Calculated properties

Q: What does r2SCAN give for Bi2GeLa6 in #38?
A: The electronic density of states near the Fermi level (within about 0.2 eV) is 1.038 states/eV per atom.

Task: estimate the CHGNet 0.3.0 (machine-learned potential) result for Hf12Te3S in P1 (+1.2% biaxial strain in the (001) plane).
Answer: total energy per atom referenced to zero strain 2.427 meV per atom and half-trace of the in-plane stress tensor (compression negative) 1.526 GPa

Task: estimate the PBEsol result for Mg3CdF8 in Cmmm (+3% biaxial strain in the (100) plane).
Answer: static dielectric constant 7.2

Task: estimate the M06 result for BaNa2HfSe4 in I-42m.
Answer: calculated bandgap 4.03 eV